Computed values

| crystal | space group | system | theory | remark | result |
|---|---|---|---|---|---|
| InAl3O6 | R3 | Ce substituting for Al (site 3 of 3), 1 in 12 | PBEsol | - | net spin moment of the cell 0.925 μB; largest spin moment on one atom 0.732 μB |
| MnFe3 | Cmmm | Co substituting for Mn, 25% Co | TPSS | doubtful | density of states within about 0.4 eV of the Fermi level 0.939 states/eV per atom; spin polarisation near the Fermi level 19.88 %; net spin moment of the cell 31.56 μB; largest spin moment on one atom 2.349 μB |
| sanmartinite (zinc tungstate) | - | (001) surface plane, slab thickness = 7.5 Å | PBE | - | electron affinity 4.8 eV |
| orthorhombic C1 Te1 W1 | Cmc2<sub>1</sub> | - | LDA | doubtful: it includes the strain energy of another functional's geometry | formation energy 0.6 eV per atom |
| Mn3Ge | P63/mmc | (0001) surface, 6.2 Å film | SevenNet-l3i5 (machine-learned potential) | - | surface energy 1.8 J/m² |
| monoclinic yttrium niobate (YNbO<sub>4</sub>) | P2/c | (001) surface plane, slab thickness = 5.3 Å | PBE | - | electron affinity 3.2 eV |
| TaNb3Al12 | Pmmm | - | PBE | - | density of states within about 0.4 eV of the Fermi level 0.165 states/eV per atom |
| (100) orthorhombic Ni1 Pd1 Si2 surface | Pmn2<sub>1</sub> | slab thickness = 8.5 Å | PBE | - | work function 4.6 eV |
| trigonal Hf1 O9 Sr3 Ti2 | P-3m1 | - | WC | doubtful: it includes the strain energy of another functional's geometry | formation energy -3.3 eV per atom |
| cubic Co1 Ni3 Si8 | Pm-3m | neutral missing silicon atom, 24-site supercell, all Δμ = 0 relative to the elemental phases | SevenNet-l3i5 (machine-learned potential) | - | formation energy 0.6 eV |
| (110) thortveitite-type cadmium pyrovanadate surface | - | slab thickness = 5.5 Å | PBE | - | surface energy 0.4 J/m² |
| monoclinic Hf2 S3 Se1 | Cm | 2D form, thickness of 2 layers | LDA | - | hole mass (harmonic mean over directions) 0.209 m_e |
| (11-20) trigonal Al2 Ga1 Ni2 surface | P3m1 | slab thickness = 8.0 Å | LDA | - | work function 4.8 eV |
| orthorhombic Cd1 Ge1 Li2 S4 | Pmn2<sub>1</sub> | - | PBE | doubtful: it includes the strain energy of another functional's geometry | formation energy -0.9 eV per atom |
| (100) orthorhombic Ir1 Si2 Ti1 surface | Pmn2<sub>1</sub> | slab thickness = 7.9 Å | PBE | - | surface energy 1.3 J/m² |
| monoclinic Hf1 S1 Se5 Sn2 | Cm | 2D form, number of layers: 1 | LDA | - | theoretical band gap 0.2 eV |